With HSE06, we obtain for Na2ZrTeS2 (C2/m) a theoretical smallest direct gap of 2.00 eV, a theoretical Eg^SOC of 1.59 eV and a theoretical direct gap Eg,dir with spin-orbit coupling included of 1.93 eV. Calculations on CsCO2N5 (C2/c) with HSE06 yield a theoretical smallest direct gap of 4.30 eV and a theoretical Eg^SOC of 4.26 eV. Calculations on Y2OS2 (P21/c) with HSE06 yield a theoretical smallest direct gap of 3.69 eV and a theoretical Eg^SOC of 3.56 eV. Calculations on NH4PdCl3 (P-4m2) with HSE06 yield a theoretical smallest direct gap of 2.04 eV. Calculations on Tl2AgUBr8 (P2/m) with HSE06 yield a theoretical smallest direct gap of 1.79 eV. With HSE06, we obtain for Cr2NiB2 (Immm) a theoretical smallest direct gap of 1.16 eV. With HSE06, we obtain for KCmMo2O8 (I-4) a theoretical smallest direct gap of 4.81 eV and a theoretical Eg^SOC of 4.21 eV. With HSE06, we obtain for EuBr2 (P4/n) a theoretical smallest direct gap of 3.35 eV. With HSE06, we obtain for Cr2F5 (C2/c) a theoretical smallest direct gap of 2.63 eV. Calculations on BaNb3O7N (Cm) with HSE06 yield a theoretical smallest direct gap of 2.52 eV and a theoretical Eg^SOC of 2.52 eV. Calculations on Ba3CrNp2O9 (P-3m1) with r2SCAN yield a theoretical smallest direct gap of 0.57 eV and a theoretical Eg^SOC of 0.36 eV. With HSE06, we obtain for C18H14N2O2 (P-1) a theoretical smallest direct gap of 3.62 eV and a theoretical Eg^SOC of 3.49 eV.